La4CuPdSn8 in Cm by PBEsol → heat of formation -0.73 eV per atom
monoclinic Ti3NbO8 in C2/m, neutral point defect V_{Ti} (site 2 of 2), 36-atom cell, from the pure elements by MACE-MPA-0 (machine-learned potential) → defect formation enthalpy ΔHf 5.83 eV
β-molybdenum diboride in R-3m, point defect S_{B} (site 2 of 2), 1 in 16 by r2SCAN → energy of substitution 6.03 eV
tetragonal In2GeTe in I-42d by PBE0 → computed largest gap near EF 0.991 eV, computed occupied-unoccupied gap 0.991 eV
monoclinic SnZn6Ag6 in C2/m, neutral point defect V_{Ag} (site 1 of 3), 26-atom cell by SCAN+rVV10 → near-Fermi-level density of states (DOS, window half-width ≈ 0.4 eV) 0.275 states/eV per atom
BN in F-43m, Sn substituting for B, 1 in 27 by r2SCAN → unit-cell parameter a 3.677 Å, average bond length at the dopant site (4 nearest neighbors) 1.890 Å, relative change in volume per atom 5.382 %
MgZr3 in P4/mmm by PBEsol → near-Fermi-level density of states (DOS, window half-width ≈ 0.4 eV) 1.018 states/eV per atom
orthorhombic VMgO3 in Cmcm, point defect Na_{Mg}, 1 in 6 by r2SCAN+D3(BJ)-ATM → energy of substitution 2.18 eV
FeNiTi2O6 in R3 by r2SCAN → atomic volume 10.2 Å^3/atom
trigonal Al2Nb3ZrC2 in P3m1 by PET-OMAD-S (machine-learned potential) → compression modulus 149 GPa
MnPtF6 in R-3 by r2SCAN+rVV10 (remark: not the ground state; doubtful: it includes the strain energy of another functional's geometry) → heat of formation -2.13 eV per atom
trigonal Sn2NbS6 in P-31m, 2D form, 1 layer by LDA (remark: doubtful: the cells may differ in a second way, such as a distortion that only some of them made, so their differences needn't come from the stated change) → work function 6.31 eV
W2STe3 in Pmn21, P substituting for S, 1 in 4 by rev-vdW-DF2 (remark: doubtful: it includes the strain energy of another functional's geometry) → energy of substitution 1.42 eV
tetragonal Ni5Fe in P4/mmm by PBEsol → polycrystalline transverse sound velocity 3.372 km s⁻¹, elastic-constant Debye temperature TD 511.6 K
monoclinic Sn5MgTe6 in C2/m, point defect Au_{Sn} (site 2 of 3), 1 in 15 by PBEsol → computed occupied-unoccupied gap 0.000 eV
Pt2Ir, (10-10)-oriented film, about 12 Å thick ({211} on the underlying cubic axes), with Ni for the outermost Pt by r2SCAN (remark: doubtful) → work function 5.05 eV
monoclinic SnMg2GeN4 in Pc by HSE06 → average distance between Ge and its 4 nearest neighbours 1.864 Å, average distance between Sn and its 4 nearest neighbours 2.055 Å
tetragonal WTa2O6 in P42/mnm by PET-OMat-S (machine-learned potential) (remark: doubtful: it relaxed to a cell whose proportions differ from the given one's by over 8%) → G_Hill 63.52 GPa, aggregate Young's modulus Y (VRH) 172.9 GPa, elastic constant C11 254.0 GPa, elastic constant C12 216.6 GPa, elastic constant C13 175.6 GPa, elastic constant C33 238.8 GPa
orthorhombic NiRu3Zr2Si2Ge in Amm2 by HSE06 → heat of formation -0.73 eV per atom
mitrofanovite Pt3Te4, point defect Ti_{Pt} (next to 6 Te), 1 in 12 by HSE06 (remark: doubtful: a missing or small moment may come from starting with too little spin, or none) → total spin magnetic moment of the cell 0.000 Bohr magnetons, highest spin moment of any atom 0.000 Bohr magnetons
orthorhombic GaIn2N3 in C2221, neutral point defect V_{Ga}, 24-atom cell by r2SCAN → mean outward relaxation of the nearest neighbours around the defect 0.269 Å, maximum host-atom displacement 0.327 Å
V9Se8 in P1 by mBEEF → near-Fermi-level density of states (DOS, window half-width ≈ 0.4 eV) 0.605 states/eV per atom
trigonal Ni2CoV2Si4 in P3m1, (11-20) surface plane, 3.8 Å film by PBEsol+DMFT → largest screened d-shell local moment in the paramagnetic phase 2.761 Bohr magnetons, maximum equal-time d-shell moment 3.111 Bohr magnetons
hexagonal VNb2Ta2N5 in P-6m2, neutral point defect v_{Nb}, 40-atom cell by r2SCAN → near-Fermi-level density of states (DOS, window half-width ≈ 0.4 eV) 0.211 states/eV per atom
monoclinic SnVHf2S8 in P2/m, 2D form, 1 layer by HSE06+D3(BJ) → computed VBM–CBM gap 0.95 eV
trigonal Cu2LaSrAs2 in P-3m1, point defect Sc_{Sr}, 1 in 4 by r2SCAN → unit-cell parameter a 4.160 Å, lattice parameter c 8.478 Å, average bond length at the dopant site (12 nearest neighbors) 3.173 Å, relative change in volume per atom -3.312 %
In2GaSe3 in C2/m, neutral Ga-on-In antisite (next to 1 In and 3 Se), 36-atom cell, from the pure elements by LDA (remark: doubtful: it includes the strain energy of another functional's geometry) → defect formation enthalpy ΔHf 0.00 eV
La8Al2Ge in C2/m by PBEsol → near-Fermi-level density of states (DOS, window half-width ≈ 0.4 eV) 1.097 states/eV per atom, G_Hill 11.85 GPa, aggregate Young's modulus Y (VRH) 32.50 GPa, VRH Poisson's ratio 0.371, vL (polycrystal) 3.020 km s⁻¹, polycrystalline transverse sound velocity 1.367 km s⁻¹
cubic VHf3C4 in Pm-3m, point defect W_{Hf}, 1 in 12 by HSE06 → near-Fermi-level density of states (DOS, window half-width ≈ 0.4 eV) 0.237 states/eV per atom
rhombohedral Co3FeSi4 in R3 by HISS → near-Fermi-level density of states (DOS, window half-width ≈ 0.4 eV) 0.113 states/eV per atom, near-EF spin polarization 98.35 %, highest spin moment of any atom 1.118 Bohr magnetons
cubic NiPt7 in Fm-3m, neutral point defect B_{i}, 32-atom cell by LDA+U (remark: doubtful: the cells may be in different spin or electronic states, so their differences needn't come from the stated change) → near-Fermi-level density of states (DOS, window half-width ≈ 0.4 eV) 0.999 states/eV per atom, near-EF spin polarization -7.36 %, total spin magnetic moment of the cell 5.288 Bohr magnetons, highest spin moment of any atom 1.326 Bohr magnetons
rhombohedral MgBaSeSO8 in R3 by PBEsol → compression modulus 53 GPa